PBE predicts that the (010) PbK2SiTe4 surface in C2/m, no. 12 (6.3 Å thick film) has a surface energy of 0.1 J/m2.
r2SCAN predicts that the (100) surface of WTiO4 in I-4m2 (7.8 Å film) (remark: doubtful: it includes the strain energy of another functional's geometry) has a surface energy of 1.0 J/m2.
r2SCAN predicts that the (100) surface of HfCoNiSi2 in I-4m2 (5.5 Å film) (remark: doubtful: the cell's symmetry or starting geometry may have kept it from a lower structure) has a surface energy of 2.6 J/m2.
PBE predicts that the (100) surface of ε-Cu3Sn in Pmmn (4.3 Å film) (remark: doubtful: it includes the strain energy of another functional's geometry) has a surface energy of 1.0 J/m2.
MACE-MPA-0 (machine-learned potential) predicts that the (10-11) corundum-type titanium sesquioxide surface in R-3c, no. 167 (8.3 Å thick film) has a surface energy of 1.2 J/m2.
r2SCAN predicts that the (11-20) ZnCdTe2 surface in P3m1, no. 156 (8.8 Å thick film) has a surface energy of 0.2 J/m2.
PBE predicts that the (111) Cd3Pd surface in Pm-3m, no. 221 (9.6 Å thick film) (remark: doubtful: it includes the strain energy of another functional's geometry) has a surface energy of 0.5 J/m2.
LDA predicts that the (11-20) cadmium metagermanate surface in R-3c, no. 167 (5.3 Å thick film) has a surface energy of 0.9 J/m2.
r²SCAN+rVV10 gives the (001) TiZr2N3 surface in I4/mmm, no. 139 (13.5 Å thick film) (remark: doubtful: it includes the strain energy of another functional's geometry) a surface energy of 1.6 J/m2.
r2SCAN gives the (100) In3NAs2 surface in I-4m2, no. 119 (4.1 Å thick film) a surface energy of 0.5 J/m2.
r2SCAN predicts that the (10-10) Cu4SrAs2 surface in R-3m, no. 166 (6.1 Å thick film) (remark: doubtful: it includes the strain energy of another functional's geometry) has a surface energy of 0.9 J/m2.
PBE predicts that the (11-20) CuPt-type GaInAs2 surface (4.2 Å thick film) has a surface energy of 0.4 J/m2.
PBE predicts that the (11-20) Al2Fe4NbTa surface in R-3m, no. 166 (6.3 Å thick film) (remark: doubtful) has a surface energy of 2.7 J/m2.
r2SCAN predicts that the (10-10) surface of HfSiO4 in P63mc (5.1 Å film) has a surface energy of 0.5 J/m2.
PBE gives the (110) α-lanthanum dicarbide surface (16.8 Å thick film) a surface energy of 0.6 J/m2.
PET-MAD-S 1.6 (machine-learned potential) gives the (10-10) CuBa surface in P63/mmc, no. 194 (3.9 Å thick film) a surface energy of 0.7 J/m2.
SevenNet-l3i5 (machine-learned potential) predicts that the (001) orthorhombic molybdenum digermanide surface (17.1 Å thick film) has a surface energy of 1.8 J/m2.
WC gives the (11-20) surface of Hg2SeTe in P3m1 (4.6 Å film) (remark: doubtful: it includes the strain energy of another functional's geometry) a surface energy of 0.1 J/m2.
PBEsol predicts that the (0001) IrRu2 surface in P-3m1, no. 164 (13.2 Å thick film) has a surface energy of 3.2 J/m2.
PBEsol gives the (100) bismuth(III) selenide surface in Pnma, no. 62 (5.8 Å thick film) a surface energy of 0.1 J/m2.
PW91 predicts that the (110) AlRu2Nb surface in P4/mmm, no. 123 (8.8 Å thick film) (remark: doubtful: it includes the strain energy of another functional's geometry) has a surface energy of 2.2 J/m2.
AM05 predicts that the (110) surface of monoclinic NaOH in P21/m (9.4 Å film) (remark: doubtful) has a surface energy of 0.2 J/m2.
r2SCAN gives the (11-20) CoAuAs2 surface in P-3m1, no. 164 (7.7 Å thick film) (remark: doubtful: it includes the strain energy of another functional's geometry) a surface energy of 0.8 J/m2.
PET-OMat-S (machine-learned potential) predicts that the (010) surface of ZrTiSi2 in Pmn21 (20.3 Å film) has a surface energy of 2.2 J/m2.
r2SCAN predicts that the (100) Ta3B2 surface in P4/mbm, no. 127 (12.4 Å thick film) (remark: doubtful: it includes the strain energy of another functional's geometry) has a surface energy of 3.5 J/m2.
PET-OMat-S (machine-learned potential) predicts that the (11-20) molybdenum phosphide surface in P-6m2, no. 187 (8.1 Å thick film) has a surface energy of 2.3 J/m2.
PET-OMat-S (machine-learned potential) predicts that the (010) GST-225 surface in Cm, no. 8 (6.0 Å thick film) has a surface energy of 0.1 J/m2.
vdW-DF2 predicts that the (10-11) germanium surface in P63/mmc, no. 194 (9.3 Å thick film) (remark: doubtful: it includes the strain energy of another functional's geometry) has a surface energy of 0.0 J/m2. Experiment gives Ge (Fd-3m) a surface energy of 1.06 J/m² ({111} implied).
PBE+D3 gives the (100) surface of lautite (CuAsS) (5.6 Å thick film) (remark: doubtful: it includes the strain energy of another functional's geometry) a surface energy of 0.7 J/m2.
PBEsol gives the (0001) surface of Cu2ZrP2 in P-3m1 (6.1 Å film) a surface energy of 0.8 J/m2.
PET-OMAD-S (machine-learned potential) predicts that the (010) Sn2Ge3SeTe4 surface in Cm, no. 8 (4.2 Å thick film) has a surface energy of 0.3 J/m2.
PBEsol gives the (010) surface of BiInS3 in P21/m (3.9 Å film) a surface energy of 0.3 J/m2.